Computed values

SiHMe3 adsorbed on bare bixbyite Y2O3(111), coverage 0.52 per nm², reacted: split into SiC3H9 (on O) and H (on Y), 1 Si-H bond opened; rev-vdW-DF2//r2SCAN+rVV10 (remark: not checked against measurements; other products may be lower); reactive adsorption energy relative to the gas-phase molecule (negative = exothermic): -1.82 eV